Crystal  Space group  Theory  Valence spin splitting [meV]  Valence spin splitting coefficient α [eV Å]  Conduction spin splitting [meV]  Conduction spin splitting coefficient α [eV Å]
Ni3Rb2Te4  Fmmm  r2SCAN+SOC  0.00  0.00  0.00  0.00
SnLiRbCl4  P21/m  r2SCAN+SOC  0.00  0.00  0.00  0.00
K2Se  Pnma  r2SCAN+SOC  0.00  0.00  0.00  0.00
GaAgP2O7  P21/c  r2SCAN+SOC  0.00  0.00  0.00  0.00
C2H5K2NO5S2  P21/c  r2SCAN+SOC  0.00  0.00  0.00  0.00
Cs2ZnOs(CN)6  Fm-3m  r2SCAN+SOC  0.00  0.00  0.00  0.00
CdPbCa2Cl8  P2/m  r2SCAN+SOC  0.00  0.00  0.00  0.00
CaSnH12P6O12  R-3  r2SCAN+SOC  0.00  0.00  0.00  0.00